* Ba₄Ag₂N (space group P2₁/m, #11): DFT-r2SCAN enthalpy of formation -0.3 eV per atom
* RbIBr₂ (rubidium dibromoiodide) (space group P6₃/mmc, #194): DFT-HSE06 calculated Eg 3.0 eV
* Y2ScRu (space group Pnma): DFT-r2SCAN average Bader charge of Y 1.16 e, average Bader charge of Sc 0.87 e, average Bader charge of Ru -3.20 e
* Ir3Ga2S2 (space group R-3m): DFT-r2SCAN real permittivity ε′ at 633 nm 2.2, imaginary part of the relative permittivity at 633 nm 25
* C₅H₃BrN₂S (space group P2₁/c, #14): r2SCAN+rVV10 C 2p orbital occupancy per atom 2.6, carbon 2p band centre (filled states only, valence band top at zero) -5.20 eV, H 1s orbital occupancy per atom 0.6, hydrogen 1s band centre (filled states only, valence band top at zero) -7.43 eV, N 2p orbital occupancy per atom 3.6, nitrogen 2p band centre (filled states only, valence band top at zero) -5.25 eV
* HgGeSe (space group C2/m, #12): r2SCAN+rVV10 hyperbolic bandwidth 0.03 eV, average interband contribution to Im(ε) in the 800–2500 nm range 11
* SrPt2Cu3 (space group P6/mmm): DFT-r2SCAN unscreened plasma energy of the conduction electrons 5.18 eV, minimum principal-axis bare plasma energy ħω_p,min 4.78 eV, lowest plasmon frequency 7.17 eV, −Re(ε)/Im(ε) at a wavelength of 633 nm 0.36, solar absorptance αs (opaque) 40 %, luminous transmittance of a 10 nm thick film 33 %
* C20H14BN (space group P21): DFT-HSE06 calculated Eg 2.9 eV
* MnF₃ (manganese(III) fluoride) (space group C2/c, #15): r2SCAN+U mean Bader basin volume V_Bader of Mn 7.5 Å^3, mean Bader basin volume V_Bader of F 14.3 Å^3
* Y₆Ni₂Ge (space group Immm, #71): DFT-r2SCAN enthalpy of formation -0.4 eV per atom
* ordered YPt₂In₀.₅Al₀.₅ (space group P3̄m1, #164): DFT-r2SCAN In 5p orbital occupancy per atom 2.1, centroid of the occupied In 5p PDOS (EF = 0) -3.63 eV, Al 3p orbital occupancy per atom 2.1, centroid of the occupied Al 3p PDOS (EF = 0) -3.52 eV
* KAmHP₃O₁₀ (space group P1̄, #2): DFT-r2SCAN average Bader charge of K 0.91 e, average Bader charge of Am 2.29 e, average Bader charge of H 0.67 e, average Bader charge of P 3.87 e, average Bader charge of O -1.55 e
* K₂UO₂F₄ (space group C2/m, #12): DFT-r2SCAN electric field gradient Vzz at K -1.94 ×10²¹ V/m², quadrupole asymmetry parameter for potassium 0.48, K NQCC (absolute value) 2.83 MHz, highest nuclear quadrupole resonance frequency of potassium 1.47 MHz, electric field gradient Vzz at U 86.2 ×10²¹ V/m², quadrupole asymmetry parameter for uranium 0.77
* TiIrPtGa (space group I4̄m2, #119): DFT-r2SCAN unscreened plasma energy of the conduction electrons 2.28 eV, minimum principal-axis bare plasma energy ħω_p,min 1.58 eV, lowest plasmon frequency 14.06 eV, solar absorptance αs (opaque) 45 %, luminous transmittance of a 10 nm thick film 17 %, hyperbolic bandwidth 0.00 eV
* ErFe4Ge2 (space group Pnnm): DFT-r2SCAN worst-axis resistivity scaling figure of merit ρ0 × λ 22.5 ×10⁻¹⁶ Ω m², spin polarization of the current 44 %
* Sc₃Pd₁₂Ga (space group P4/mmm, #123): DFT-r2SCAN worst-axis resistivity scaling figure of merit ρ0 × λ 20.2 ×10⁻¹⁶ Ω m²
* Mg4Ag5Zn (space group P4/mmm): DFT-r2SCAN Ag–Zn nearest-neighbor distance 2.74 angstrom, Mg–Ag nearest-neighbor distance 2.85 angstrom
* ScNiSn3 (space group Cmmm): DFT-r2SCAN worst-axis resistivity scaling figure of merit ρ0 × λ 83.8 ×10⁻¹⁶ Ω m²
* Cs₂PdClF₃ (space group Amm2, #38): DFT-HSE06 calculated min. direct gap 3.90 eV, calculated Eg (with SOC) 3.83 eV
* Y4CuAg2Zn (space group R-3m): DFT-r2SCAN real permittivity ε′ at 633 nm -2.5, imaginary part of the relative permittivity at 633 nm 8.9
* LaAu₆Zn₆ (space group Immm, #71): DFT-r2SCAN stiffness coefficient c44 23.8 GPa, stiffness coefficient c55 9.0 GPa, stiffness coefficient c66 6.6 GPa
* Co₄Ni₄Pt (space group I4/mmm, #139): DFT-r2SCAN Co spin moment magnitude (with SOC) 2.02 μB, Ni spin moment magnitude (with SOC) 0.77 μB, Pt spin moment magnitude (with SOC) 0.35 μB, total spin magnetic moment with spin-orbit coupling 10.72 μB per formula unit
* PuNi3-type NdIr₃: DFT-r2SCAN worst-axis resistivity scaling figure of merit ρ0 × λ 16.5 ×10⁻¹⁶ Ω m²
* Mg₃CoRh₂Sn₃ (space group P6̄2m, #189): DFT-r2SCAN N_3d(EF) of Co in states/(eV·Co atom) 0.83, N_4d(EF) of Rh in states/(eV·Rh atom) 0.45, N_5s(EF) of Sn in states/(eV·Sn atom) 0.066, N_5p(EF) of Sn in states/(eV·Sn atom) 0.35